Calculated properties

Formula; Space group; System; Method; Remark; Result
AlPd₇; Fm3̄m, cubic; -; r2SCAN; -; D(E) averaged from about 0.2 eV below to about 0.2 eV above EF 1.269 states/eV per atom
WTa₃Si₂; Fmm2, orthorhombic; -; WC; -; D(E) averaged from about 0.2 eV below to about 0.2 eV above EF 0.734 states/eV per atom
Nb₂Ta₄C₃; P3m1, trigonal; -; r²SCAN+SOC; -; D(E) averaged from about 0.2 eV below to about 0.2 eV above EF 0.211 states/eV per atom
SnAu₂In₂; P3̄m1, trigonal; -; LDA; doubtful; D(E) averaged from about 0.2 eV below to about 0.2 eV above EF 0.385 states/eV per atom
Hf₂VS₂Se₄; C2, monoclinic; -; r²SCAN+SOC; -; "D(E) averaged from about 0.2 eV below to about 0.2 eV above EF 0.316 states/eV per atom; maximum local spin moment 1.428 μB; magnitude of the largest atomic orbital magnetic moment 0.018 μB"
rock salt titanium carbide; Fm3̄m, cubic; +1% uniaxial strain along [110]; LDA; -; "D(E) averaged from about 0.2 eV below to about 0.2 eV above EF 0.149 states/eV per atom; energy relative to the unstrained structure 1.341 meV atom⁻¹; tension-positive uniaxial stress 4.489 GPa"
Zn₂Au₂MgBa; P3̄m1, trigonal; -; PBEsol; -; "D(E) averaged from about 0.2 eV below to about 0.2 eV above EF 0.495 states/eV per atom; Voigt–Reuss–Hill shear modulus 23.92 GPa; isotropic Young's modulus in the Voigt–Reuss–Hill (VRH) scheme 63.71 GPa; elastic constant C11 120.8 GPa; elastic constant C12 58.34 GPa; elastic constant C13 36.72 GPa"
AgPdN₂; R3̄m, rhombohedral; on the lattice of PdAgO2; HSE06; -; "D(E) averaged from about 0.2 eV below to about 0.2 eV above EF 0.782 states/eV per atom; mean magnitude of the group velocity on the Fermi surface 2.809 10⁵ m/s"
PbTe₂; I4/mcm, tetragonal; +6.75% shear strain between [110] and [001]; WC; -; D(E) averaged from about 0.2 eV below to about 0.2 eV above EF 0.143 states/eV per atom
Ti₂CSb; P6₃/mmc, hexagonal; -; r²SCAN+SOC; -; D(E) averaged from about 0.2 eV below to about 0.2 eV above EF 0.668 states/eV per atom
Ga₃SrSi; I4mm, tetragonal; on the lattice of SrAl3Si; MS-PBEl; doubtful; D(E) averaged from about 0.2 eV below to about 0.2 eV above EF 0.300 states/eV per atom
ordered Zr₃In₀.₅Al₀.₅; Pm3̄, cubic; -; PBEsol; -; "D(E) averaged from about 0.2 eV below to about 0.2 eV above EF 1.187 states/eV per atom; Voigt–Reuss–Hill shear modulus 51.79 GPa; isotropic Young's modulus in the Voigt–Reuss–Hill (VRH) scheme 133.5 GPa; elastic constant C11 196.2 GPa; elastic constant C12 60.11 GPa; elastic constant C44 43.11 GPa"
HgCu₂GeSe₂Te₂; Fmm2, orthorhombic; -1.6% biaxial strain in the (010) plane; vdW-DF3-opt2; -; D(E) averaged from about 0.2 eV below to about 0.2 eV above EF 0.085 states/eV per atom
Ga₃NiSc₃Si₂; P6̄2m, hexagonal; -; LAK; -; D(E) averaged from about 0.2 eV below to about 0.2 eV above EF 0.415 states/eV per atom
Nb₃N; R3̄c, rhombohedral; -; HISS; -; D(E) averaged from about 0.2 eV below to about 0.2 eV above EF 0.526 states/eV per atom
α-iron disilicide; -; +1% uniaxial strain along [001]; HSEsol; -; "D(E) averaged from about 0.2 eV below to about 0.2 eV above EF 0.303 states/eV per atom; mean magnitude of the group velocity on the Fermi surface 3.102 10⁵ m/s; energy relative to the unstrained structure 1.723 meV atom⁻¹; tension-positive uniaxial stress 4.884 GPa"